| formula | space group | system | theory | work function [eV] |
|---|---|---|---|---|
| (010)-oriented orthorhombic LaIrZn surface | Pnma, no. 62 | film 8.3 angstroms in thickness | HSE03 | 2.99 |